DFT results

solid Ti(C6H6NO)2(NMe2)2 (C6H6NO has SMILES Cc1cccc([O-])n1), P-1 molecular crystal with 2 formula units in the primitive unit cell
functional: rev-vdW-DF2
mean Ti-O bond length: 2.031 Å
mean Ti-N bond length: 2.095 Å
shortest intermolecular C-H contact: 2.54 Å
shortest intermolecular O-H contact: 2.46 Å
shortest intermolecular H-H contact: 2.26 Å